We ran r²SCAN on Tm6InSn in Fm-3m and found that its calculated density is 9.63 g/cm^3 and its density of states at the Fermi energy is 1.05 per eV per atom.

When CsKCa2F6 in Fm-3m (no spin) is calculated with r²SCAN, the calculated density is 3.40 g/cm^3 and the crystal binding energy relative to isolated atoms is 4.81 eV atom⁻¹.

When GdAu4Sn in F-43m is calculated with r²SCAN, the calculated density is 14.19 g/cm^3, the ΔE vs. competing phases is 127 meV/atom, the crystal binding energy relative to isolated atoms is 3.89 eV atom⁻¹ and the density of states at the Fermi energy is 0.37 per eV per atom.

When BaMgSiSe4 in Ama2 is calculated with PBE, the calculated density is 4.01 g/cm^3, the ΔE vs. competing phases is -10 meV/atom and the crystal binding energy relative to isolated atoms is 3.84 eV atom⁻¹.

We ran r2SCAN+D4 on PHF2 in P212121 and found that its calculated density is 2.28 g/cm^3.

When BiPtSe in R3m is calculated with r2SCAN+D4, the calculated density is 10.23 g/cm^3, the ΔE vs. competing phases is 121 meV/atom and the density of states at the Fermi energy is 0.40 per eV per atom.

When potassium hypophosphite in C2/c is calculated with PBE, the calculated density is 1.86 g/cm^3 and the crystal binding energy relative to isolated atoms is 3.86 eV atom⁻¹.

When RbAlI4 in P42/nmc is calculated with optB86b-vdW, the calculated density is 3.59 g/cm^3 and the ΔE vs. competing phases is 49 meV/atom.

We ran r²SCAN on NiMn2FeSe4 in I-4 and found that its calculated density is 4.95 g/cm^3, its ΔE vs. competing phases is 68 meV/atom, its crystal binding energy relative to isolated atoms is 3.82 eV atom⁻¹ and its density of states at the Fermi energy is 0.44 per eV per atom.

When MnVF6 in P21/c is calculated with r²SCAN, the calculated density is 3.44 g/cm^3, the ΔE vs. competing phases is -17 meV/atom and the crystal binding energy relative to isolated atoms is 4.73 eV atom⁻¹.

When MnVO4 in C2/c is calculated with PBE, the calculated density is 3.71 g/cm^3, the ΔE vs. competing phases is -3 meV/atom and the crystal binding energy relative to isolated atoms is 5.69 eV atom⁻¹.

When TaTeSe in P63mc is calculated with optB86b-vdW, the calculated density is 8.87 g/cm^3, the ΔE vs. competing phases is 30 meV/atom and the density of states at the Fermi energy is 0.97 per eV per atom.

When ArSi3O6 in R-3m is calculated with r²SCAN, the calculated density is 2.39 g/cm^3, the ΔE vs. competing phases is 34 meV/atom and the crystal binding energy relative to isolated atoms is 5.79 eV atom⁻¹.

When TmIrPd8 in P4/m is calculated with r²SCAN, the calculated density is 12.97 g/cm^3, the ΔE vs. competing phases is 86 meV/atom and the density of states at the Fermi energy is 0.92 per eV per atom.

When yttrium fluoroselenide in P63/mmc is calculated with r²SCAN, the calculated density is 4.18 g/cm^3, the ΔE vs. competing phases is 81 meV/atom and the crystal binding energy relative to isolated atoms is 5.65 eV atom⁻¹.

We ran r²SCAN on monoclinic strontium zinc tungstate and found that its calculated density is 6.92 g/cm^3, its ΔE vs. competing phases is -12 meV/atom and its crystal binding energy relative to isolated atoms is 5.72 eV atom⁻¹.

We ran r²SCAN on UB12 in Fm-3m and found that its calculated density is 5.93 g/cm^3, its ΔE vs. competing phases is -61 meV/atom, its crystal binding energy relative to isolated atoms is 6.41 eV atom⁻¹ and its density of states at the Fermi energy is 0.28 per eV per atom. Experiment gives UB12 (Fm-3m) a density of 5.86 g/cm³.

We ran r²SCAN on K2Cu3CoO6 in R-3m and found that its calculated density is 4.04 g/cm^3, its ΔE vs. competing phases is 11 meV/atom, its crystal binding energy relative to isolated atoms is 4.06 eV atom⁻¹ and its density of states at the Fermi energy is 0.46 per eV per atom.

We ran r²SCAN on TlLaHf2S6 in Pmc21 and found that its calculated density is 6.30 g/cm^3, its ΔE vs. competing phases is 35 meV/atom and its crystal binding energy relative to isolated atoms is 5.42 eV atom⁻¹.

When MnRhZn in Imm2 is calculated with r²SCAN, the calculated density is 8.98 g/cm^3, the ΔE vs. competing phases is -13 meV/atom, the crystal binding energy relative to isolated atoms is 3.79 eV atom⁻¹ and the density of states at the Fermi energy is 0.35 per eV per atom.

When PbPdBr6 in R-3 is calculated with r2SCAN+rVV10, the calculated density is 5.46 g/cm^3, the ΔE vs. competing phases is 40 meV/atom and the crystal binding energy relative to isolated atoms is 2.60 eV atom⁻¹.

We ran r²SCAN on ZrNbTc2 in Fm-3m and found that its calculated density is 9.43 g/cm^3, its ΔE vs. competing phases is 9 meV/atom, its crystal binding energy relative to isolated atoms is 6.57 eV atom⁻¹ and its density of states at the Fermi energy is 0.77 per eV per atom.

When Ti2FeNiSb2 in R3m (non-spin-polarized) is calculated with PBE, the calculated density is 7.25 g/cm^3 and the crystal binding energy relative to isolated atoms is 4.85 eV atom⁻¹.

We ran r2SCAN+rVV10 on Fr2PdBr2Cl2 in Cmmm and found that its calculated density is 4.65 g/cm^3 and its ΔE vs. competing phases is 16 meV/atom.

When CoIr2Se4 in Fd-3m is calculated with r2SCAN+rVV10, the calculated density is 9.14 g/cm^3, the ΔE vs. competing phases is 30 meV/atom and the crystal binding energy relative to isolated atoms is 4.75 eV atom⁻¹.

When Zr10Fe10Si10H9 in P-4 is calculated with PBEsol, the calculated density is 6.37 g/cm^3 and the density of states at the Fermi energy is 0.70 per eV per atom.

We ran r2SCAN+U+rVV10 on Rb2CrSnCl6 in I4/m and found that its calculated density is 3.27 g/cm^3 and its ΔE vs. competing phases is 39 meV/atom.

We ran r2SCAN+U on KFeCl3 in Pnma and found that its calculated density is 2.80 g/cm^3 and its ΔE vs. competing phases is -27 meV/atom.

When La2CoSn4 in P-1 is calculated with r²SCAN, the calculated density is 7.24 g/cm^3, the ΔE vs. competing phases is -6 meV/atom, the crystal binding energy relative to isolated atoms is 4.29 eV atom⁻¹ and the density of states at the Fermi energy is 0.35 per eV per atom.

We ran r²SCAN on FeReN2 in P-6m2 and found that its calculated density is 10.23 g/cm^3, its ΔE vs. competing phases is 37 meV/atom, its crystal binding energy relative to isolated atoms is 5.52 eV atom⁻¹ and its density of states at the Fermi energy is 0.41 per eV per atom.

We ran r²SCAN on RbScO2 in R-3m and found that its calculated density is 4.60 g/cm^3, its ΔE vs. competing phases is -24 meV/atom and its crystal binding energy relative to isolated atoms is 5.55 eV atom⁻¹.

We ran r²SCAN on LiSr5Si2Bi in Pnma and found that its calculated density is 4.02 g/cm^3 and its crystal binding energy relative to isolated atoms is 3.07 eV atom⁻¹.